At the DFT (PBEsol) level, Ru2Ni2Co [Immm] shows a volume per atom of 12 Å³/atom.
According to DFT (r2SCAN), CuAl2-type NiZr₂ has a lattice constant a of 6.473 angstrom, a c lattice constant of 5.236 angstrom, a ρ_calc of 7.300 g/cm^3, a mean nearest-neighbour distance of 2.708 angstrom and a mean bond length at the Ni site for 10-fold coordination of 2.725 angstrom. In the lab, NiZr2 (I4/mcm) shows a = 6.425, c = 5.299 Å (tetragonal, X-ray diffraction) and a density of 7.234 g/cm³ (single crystal, 293 K).
According to MACE-MPA-0 (machine-learned potential), rhombohedral Ca₃Sc₄O₉ [R-3, No. 148] has a volume per atom of 13 Å³/atom.
According to HISS, orthorhombic CrAl₂Ga₂ [Fmmm, No. 69] has a bulk modulus K of 108 GPa.
At the PET-MAD-S 1.6 (machine-learned potential) level, LiInP [P-3m1] shows a second-order elastic constant C44 of 32.58 GPa, a ν_VRH of 0.227, a longitudinal wave speed c_L in a polycrystal of 4.875 km/s, a transverse wave speed c_T in a polycrystalline solid of 2.897 km/s and a Debye temperature Θ_D from the average sound velocity of 346.4 K.
According to vdW-DF-C09, cubic AlN [Fm-3m, No. 225] (-1% biaxial strain in the (111) plane) has a total energy per atom referenced to zero strain of 3.680 meV atom⁻¹ and a mean in-plane stress (negative in compression) of -7.270 GPa.
According to rSCAN, hexagonal Ti₂PtLiIn₂ [P-6m2, No. 187] has a density of electronic states g(E) within roughly 0.2 eV on either side of the Fermi level of 0.810 states/eV per atom.
According to DFT (r2SCAN), BaSrAg4 [Immm] (on the lattice of BaSrCu4) has a mean nearest-neighbour distance of 2.721 angstrom and a mean distance between the silver site and the 3 closest atoms of 2.506 angstrom.
According to DFT (r2SCAN), rhombohedral Sc₂Mn₃Ir [R-3m, No. 166] (remark: doubtful: it relaxed to a cell whose proportions differ from the given one's by over 8%) has a transverse wave speed c_T in a polycrystalline solid of 2.671 km/s and a Debye temperature Θ_D from the average sound velocity of 346.4 K.
According to DFT (LDA), rhombohedral K₂TlAsI₆ [R3, No. 146] has a directional harmonic mean hole mass ⟨1/m_h*⟩⁻¹ of 0.218 m_e.
According to DFT (PBEsol), monoclinic Cd₂Sn₂As₂BiSb [C2, No. 5] (remark: without LO-TO splitting) has a highest-frequency Γ mode without LO–TO splitting of 200 cm^-1.
According to hybrid DFT (HSE06), orthorhombic LuNbGe₄ [Amm2, No. 38] has a volume per atom of 18 Å³/atom.
According to DFT (PBEsol), monoclinic CaAu₂GeS₂Se₂ [C2, No. 5] (remark: without LO-TO splitting) has a highest-frequency Γ mode without LO–TO splitting of 351 cm^-1.
At the rVV10 level, WVS3Te [P3m1] (remark: without LO-TO splitting) shows a highest-frequency Γ mode without LO–TO splitting of 399 cm^-1.
According to DFT (PBEsol), rhombohedral Ti₂ZrMo₂ [R-3m, No. 166] has a volume per atom of 17 Å³/atom.
According to sX-LDA, In2Ga3AlP6 [P3m1] has a calculated E_g (direct) of 1.225 eV.
At the DFT (r2SCAN) level, orthorhombic ZrSn₂ [Cmcm, No. 63] shows a lowest optical-branch frequency at the BZ center (negative for an imaginary mode) of 70.06 cm^-1.
At the DFT (PBEsol) level, tetragonal Ba₅Bi₂OTe [P4/mmm, No. 123] shows a Debye temperature Θ_D from the average sound velocity of 173.8 K.
According to HSE06+BSE, w-BN has a refractive index n at 589 nm with electron-hole interaction of 2.082. Experimentally, BN (phase not stated) has a refractive index of 2.07 (at 1.22e+06 nm, millimetre-wave).
At the PET-MAD-S 1.6+D3(BJ) (machine-learned potential) level, orthorhombic ZnSbInS₄ [Imma, No. 74] shows an enthalpy of formation of -0.7 eV/atom.
At the vdW-DF-cx level, cubic ordered Hf₀.₅Zr₀.₅Zn [Fm-3m, No. 225] shows a density of electronic states g(E) within roughly 0.2 eV on either side of the Fermi level of 0.255 states/eV per atom and a mean magnitude of the group velocity on the Fermi surface of 3.927 10⁵ m/s.
According to HLE16, cubic Cs₃SeO₄F [P-43m, No. 215] has an effective mass of electrons of 1.77 m_e.
According to SCAN+rVV10, orthorhombic CrWN₂ [Pmm2, No. 25] has an enthalpy of formation of -0.3 eV/atom.
According to DD-RSH-CAM, orthorhombic Ga₂SSe₂ [Imm2, No. 44] has a calculated E_g (direct) of 2.782 eV.